* H₂S adsorbed on a β-Si₃N₄(0001) surface terminated with 6.0 OH nm⁻² and 6.0 NH nm⁻², molecular adsorbate, areal density 0.67 nm⁻²: r2SCAN+rVV10 (remark: the surface is metastable, as it has a lower form) shortest S-H···O hydrogen bond length, from adsorbate H to acceptor O 2.26 angstrom, largest S-H bond length change upon adsorption 0.007 angstrom
* phenol adsorbed on amorphous SiO2 with 4.1 OH per nm², coverage 0.69 per nm², intact: r2SCAN+rVV10 (remark: one small patch, and a learned potential made the glass; the surface is metastable, as it has a lower form) minimum H-bond length, surface O-H···O (H···acceptor distance) 1.65 angstrom, largest O-H bond length change upon adsorption 0.014 angstrom, largest C-O bond length change upon adsorption 0.013 angstrom
* EtOH adsorbed on Si0.5Ge0.5(100)-(2×1), with one Cl on each dimer atom, coverage 0.82 per nm², intact: r2SCAN+rVV10 (remark: one random arrangement of the alloy) shortest O-H···Cl hydrogen bond length, from adsorbate H to acceptor Cl 2.38 angstrom, largest C-O bond length change upon adsorption 0.014 angstrom, largest C-H bond length change upon adsorption -0.010 angstrom
* HCl on the 2×1 reconstructed Si(100) surface terminated by one F per dimer atom, molecular adsorbate, areal density 0.85 nm⁻²: r2SCAN+rVV10 shortest Cl-H···F hydrogen bond length, from adsorbate H to acceptor F 1.95 angstrom, largest Cl-H bond length change upon adsorption 0.008 angstrom